{"compound": "(11-20)-oriented Al2CaSi2 surface", "space_group": "P-3m1", "system": "6.2 Å thick layer", "method": "PBEsol+D3", "γ_surf [J/m²]": 1.23}
{"compound": "PtSeTe", "space_group": "P3m1", "system": "(11-20) surface, 5.9 Å film", "method": "DFT-PBE", "γ_surf [J/m²]": 0.67}
{"compound": "Ga4AlAs5", "space_group": "I-4", "system": "(100) surface, 4.5 Å film", "method": "DFT-PBE", "remark": "doubtful: it includes the strain energy of another functional's geometry", "γ_surf [J/m²]": 0.99}
{"compound": "(010)-oriented PtHfSi surface", "space_group": "Pnma", "system": "3.9 Å thick layer", "method": "SevenNet-l3i5 (machine-learned potential)", "γ_surf [J/m²]": 1.73}
{"compound": "hafnium(IV) oxide (HfO2)", "space_group": "P42/nmc", "system": "(100) surface, 5.4 Å thick layer", "method": "revPBE", "remark": "doubtful: it includes the strain energy of another functional's geometry", "γ_surf [J/m²]": 1.63}
{"compound": "zinc-blende GaSb", "space_group": "F-43m", "system": "(110) surface, 4.3 Å film", "method": "LAK", "remark": "doubtful: it includes the strain energy of another functional's geometry", "γ_surf [J/m²]": 0.43}
{"compound": "dimolybdenum nitride (Mo2N)", "space_group": "R-3m", "system": "(11-20) surface, 5.8 Å thick layer", "method": "DFT-r2SCAN", "remark": "doubtful: it includes the strain energy of another functional's geometry", "γ_surf [J/m²]": 2.79}
{"compound": "(100)-oriented ordered W0.5Mo0.5N surface", "space_group": "Pnnm", "system": "7.3 Å thick layer", "method": "DFT (LDA)", "γ_surf [J/m²]": 2.53}